Compound	Case	Method	Remark	Result
atomic O adsorbed on hydroxylated bixbyite In2O3(111), with 3.4 bridging OH per nm²	coverage of 0.56 × 10¹⁴ cm⁻²	r2SCAN+rVV10	a bond of the surface opens	shortest bond length between an O atom of the adsorbate and an In atom of the surface 2.15 angstrom; minimum O_ads–O_surf bond length 1.48 angstrom
O3 adsorbed on bare InP(110)	coverage 0.68 per nm², intact	r2SCAN+rVV10	at best metastable, as a reacted form is lower in r2SCAN+rVV10	shortest bond length between an O atom of the adsorbate and an In atom of the surface 2.20 angstrom; largest change in O–O bond distance upon adsorption 0.101 angstrom